PBEsol+D3 gives an isolated sheet of SnS2 (parallel bilayer, S-on-Sn stacking) a calculated electronic band gap of 1.3 eV.

r²SCAN+D3(BJ) gives an isolated sheet of CdCl2 a ΔHf of -1.3 eV per atom.

PBE predicts that tetragonal Cu2PtCo (P4mm) has a calculated electronic band gap of 0.0 eV.

r2SCAN predicts that orthorhombic NbTaNa2O6 (Pmm2) (SL with (m, n) = (1, 1)) (remark: doubtful) has a direction-averaged hole mass mh (harmonic mean) of 1.589 m_0.